At the r²SCAN, with a core hole level, Ni2NdSb2 (P4/nmm, No. 129) (element: Ni) shows a mean Ni 2p3/2 binding energy with a core hole of 852.43 eV and a range of the Ni 2p3/2 binding energies over the sites of 0.45 eV.